DFT results

Formula	Case	Method	Remark	Result
hydroxylated α-cristobalite SiO2(101) with 4.9 single silanols per nm²	reaction O-MoCl4* + Si2H6 → O-MoHCl3* + SiH2(SiH3)Cl (ligand swap with a co-reactant; following O-H* + MoCl5 → O-MoCl4* + HCl; the grafted Mo is bonded to one O of the surface), 1.63 nm² simulation cell	transition-state theory on HSE06-D3(BJ)//r2SCAN+rVV10 with a ωB97M-V cluster correction	not checked against measurements	log10 of the number of barrier crossings per second per free site from the gas at 1 Torr, 100 °C -4.0; log10 of the number of barrier crossings per second per free site from the gas at 1 Torr, 200 °C -2.9; log10 of the number of barrier crossings per second per free site from the gas at 1 Torr, 300 °C -2.1; log10 of the number of barrier crossings per second per free site from the gas at 1 Torr, 400 °C -1.6; log k (base 10, s⁻¹) referenced to the adsorbed state, T = 100 °C 1.5; log k (base 10, s⁻¹) referenced to the adsorbed state, T = 200 °C 3.5
otherwise H-passivated Si(110) surface	reaction SiH3Cl(g) → SiH2Cl* + H* (dissociative adsorption) at two bonded surface atoms (bare Si and bare Si), 1.25 nm² simulation cell	transition-state theory on r2SCAN+rVV10	this method missed its lab check on barriers	log10 of the number of barrier crossings per second per free site from the gas at 1 Torr, 400 °C 2.9; log10 of the number of barrier crossings per second per free site from the gas at 1 Torr, 600 °C 2.6; log10 of the number of barrier crossings per second per free site from the gas at 1 Torr, 800 °C 2.5; log10 of the number of barrier crossings per second per free site from the gas at 1 Torr, 1000 °C 2.4; log k (base 10, s⁻¹) referenced to the adsorbed state, T = 400 °C 10.9; log k (base 10, s⁻¹) referenced to the adsorbed state, T = 600 °C 11.1